DFT results

At the HSE level, N on O's site next to Si on Ga's site in InGaZnO4 (space group P2/m) (with its cations ordered, on the O site with 2 Ga + 2 Zn neighbours at a mean 2.03 Å, net spin 1 μB at charge +3 and 0 μB at charge +2) (remark: the pair isn't bound at some charges; from an extrapolated curve; such values missed their lab check) shows a reorganisation energy λ for q = +3, starting at the q = +2 equilibrium geometry of 1.54 eV and a mean number of phonons emitted (Huang–Rhys factor) on relaxing in charge state +3 from the charge +2 geometry of 48.